| formula | symmetry | case | method | remark | result |
|---|---|---|---|---|---|
| tetragonal ZnMn2Te4 | I4_1/amd | Al_{Zn} defect, site fraction 1/4 | r2SCAN | - | lattice constant a 8.153 Å; cell length c 11.65 Å; ⟨dNN⟩ (dopant site, 4-fold coordination) 2.638 Å; volume change per atom 0.928 % |
| triclinic Pb7S2Se2Te3 | P-1 | - | r2SCAN | - | harmonic mean of the directional hole effective masses 0.135 m_e |
| (110)-oriented tetragonal Sc5Co4Ga surface | P4/mmm | thickness t = 8.8 Å | PBEsol | - | vacuum work function 3.9 eV |
| NaAg3ZrSe4 | P-43m | - | Hartree-Fock | - | longitudinal wave speed cL in a polycrystal 2.380 km/s; transverse acoustic velocity vT in polycrystalline form 1.218 km/s; Debye temperature derived from elastic moduli 124.1 K |
| (11-20)-oriented rhombohedral PbSnO3 surface | R-3 | thickness t = 5.5 Å | r2SCAN | - | average nearest-neighbor distance ⟨dNN⟩ 2.083 Å; film thickness (nucleus to nucleus) 4.564 Å; shortest interatomic distance 2.002 Å |
| hexagonal Hf4GaAsN2 | P-6m2 | Hf_{i}⁰ defect, calculated in a cell of 32 atoms | HSE06 | - | density of states within about 0.4 eV of the Fermi energy 0.273 states/eV per atom |
| rhombohedral La3SeO3 | R-3 | Va_{O}⁰ defect, calculated in a cell of 28 atoms | r²SCAN+D4 | - | computed maximum bandgap in the neighbourhood of the Fermi energy 2.204 eV; computed energy of the lowest unoccupied state relative to the highest occupied state 0.208 eV |
| Yb4Rh7Sb6 | Im-3m | Au substituting for Rh (6-fold site), 1 in 14 | HSE06 | - | density of states within about 0.4 eV of the Fermi energy 0.276 states/eV per atom |
| Sr2SnO4 | Cmce | Ti substituting for Sr, 1 in 8 | PBEsol | doubtful: two programs disagree under PBEsol | energy of substitution 1.0 eV |
| (110)-oriented tetragonal Nb2MoZn surface | P4/mmm | thickness t = 11.5 Å | rev-vdW-DF2 | doubtful: it includes the strain energy of another functional's geometry | γ_surf 2.4 J/m² |
| Y6PSe3S2 | C2/m | (010) surface, 11.8 Å film | HSE06 | - | vacuum work function 2.4 eV |
| LiCl2 | P-1 | neutral Cl vacancy (1-fold site), 24-atom cell | WC | - | net spin magnetization integrated over the cell 1 μB; largest atomic spin magnetic moment 0.455 μB |
| (11-20)-oriented trigonal Ta4Al2CN surface | P-3m1 | thickness t = 7.5 Å | HISS | - | vacuum work function 3.8 eV |
| NbRu2Fe | P4/mmm | - | SevenNet-l3i5 (machine-learned potential) | - | Voigt–Reuss–Hill shear modulus 55.74 GPa; Young's modulus (Voigt–Reuss–Hill average) 156.7 GPa; C11 294.1 GPa; C12 263.1 GPa; C13 255.0 GPa; C33 386.3 GPa |
| (010)-oriented orthorhombic LiO surface | Pnma | thickness t = 9.8 Å | MACE-MPA-0 (machine-learned potential) | - | γ_surf 0.6 J/m² |
| (11-20)-oriented hexagonal Ag3Cu surface | P-6m2 | thickness t = 4.2 Å | PBEsol | doubtful | vacuum work function 4.4 eV |